orthorhombic AuCoBa$_2$N$_2$ in Pmmm
functional: PBEsol+DMFT
calculated energy band gap: 0.00 eV